{"formula": "CoNi3Be4", "sg": "Im-3m, No. 229", "xc": "r2SCAN meta-GGA", "volumetric mass density [g/cm3]": 6.56, "cohesive energy [eV per atom]": 4.65, "electronic DOS g(EF) [per eV per atom]": 0.147}
{"formula": "BaRh2Ge2", "sg": "I4/mmm, No. 139", "xc": "r2SCAN meta-GGA", "volumetric mass density [g/cm3]": 7.58, "E_hull (compound itself excluded from the hull) [meV per atom]": -102, "cohesive energy [eV per atom]": 4.96, "electronic DOS g(EF) [per eV per atom]": 0.22}
{"formula": "LaAu2Hg3", "sg": "P6/mmm, No. 191", "xc": "r2SCAN meta-GGA", "volumetric mass density [g/cm3]": 13.42, "E_hull (compound itself excluded from the hull) [meV per atom]": 136, "cohesive energy [eV per atom]": 2.35, "electronic DOS g(EF) [per eV per atom]": 0.52}
{"formula": "alpha-germanium selenide", "case": "NSP calculation", "xc": "r2SCAN+rVV10", "volumetric mass density [g/cm3]": 5.32, "cohesive energy [eV per atom]": 3.59, "lab value": "GeSe (Pnma): cohesive energy 642 kJ/mol (heats of formation); GeSe (orthorhombic, Pnma): density 5.6 g/cm³ (298 K)"}
{"formula": "YGaAl", "sg": "P63/mmc, No. 194", "xc": "DFT (PBEsol)", "volumetric mass density [g/cm3]": 5.14, "E_hull (compound itself excluded from the hull) [meV per atom]": 5, "electronic DOS g(EF) [per eV per atom]": 0.35}
{"formula": "Na3C6S", "sg": "P21/m, No. 11", "xc": "DFT (PBEsol)", "volumetric mass density [g/cm3]": 2.28, "electronic DOS g(EF) [per eV per atom]": 0.17}
{"formula": "Zr3Pb", "sg": "Pm-3m, No. 221", "xc": "r2SCAN+rVV10", "volumetric mass density [g/cm3]": 8.84, "E_hull (compound itself excluded from the hull) [meV per atom]": 29, "cohesive energy [eV per atom]": 5.50, "electronic DOS g(EF) [per eV per atom]": 1.04}
{"formula": "Cu6Mn13Ga5Te24", "sg": "C222", "xc": "r2SCAN+rVV10", "volumetric mass density [g/cm3]": 5.41, "E_hull (compound itself excluded from the hull) [meV per atom]": 31, "cohesive energy [eV per atom]": 3.44, "electronic DOS g(EF) [per eV per atom]": 0.12}
{"formula": "Sr2BiI", "sg": "Fd-3m, No. 227", "xc": "r2SCAN+rVV10", "volumetric mass density [g/cm3]": 5.25, "E_hull (compound itself excluded from the hull) [meV per atom]": 16, "cohesive energy [eV per atom]": 3.44}
{"formula": "PrCu2Al3", "sg": "P6/mmm, No. 191", "xc": "r2SCAN meta-GGA", "volumetric mass density [g/cm3]": 5.60, "E_hull (compound itself excluded from the hull) [meV per atom]": -20, "electronic DOS g(EF) [per eV per atom]": 0.28}
{"formula": "Mn2BPN4", "sg": "I-4, No. 82", "xc": "r2SCAN meta-GGA", "volumetric mass density [g/cm3]": 4.66, "E_hull (compound itself excluded from the hull) [meV per atom]": 117, "cohesive energy [eV per atom]": 5.13}
{"formula": "KScS2", "sg": "R-3m, No. 166", "xc": "r2SCAN+rVV10", "volumetric mass density [g/cm3]": 2.71, "E_hull (compound itself excluded from the hull) [meV per atom]": -102, "cohesive energy [eV per atom]": 4.88}
{"formula": "HfTa2N", "sg": "P4/nmm, No. 129", "xc": "r2SCAN meta-GGA", "volumetric mass density [g/cm3]": 15.27, "E_hull (compound itself excluded from the hull) [meV per atom]": 57, "cohesive energy [eV per atom]": 7.67, "electronic DOS g(EF) [per eV per atom]": 0.57}
{"formula": "Hf3AsSe2", "sg": "P-62m, No. 189", "xc": "r2SCAN+rVV10", "volumetric mass density [g/cm3]": 11.01, "E_hull (compound itself excluded from the hull) [meV per atom]": 23, "cohesive energy [eV per atom]": 6.07, "electronic DOS g(EF) [per eV per atom]": 0.51}
{"formula": "SiC2 (silicon dicarbide)", "sg": "Pbam, No. 55", "xc": "r2SCAN+rVV10", "volumetric mass density [g/cm3]": 2.98, "E_hull (compound itself excluded from the hull) [meV per atom]": 203, "cohesive energy [eV per atom]": 6.76, "electronic DOS g(EF) [per eV per atom]": 0.04}
{"formula": "BaSn3", "sg": "P63/mmc, No. 194", "xc": "r2SCAN meta-GGA", "volumetric mass density [g/cm3]": 6.34, "E_hull (compound itself excluded from the hull) [meV per atom]": 28, "cohesive energy [eV per atom]": 3.45, "electronic DOS g(EF) [per eV per atom]": 0.40}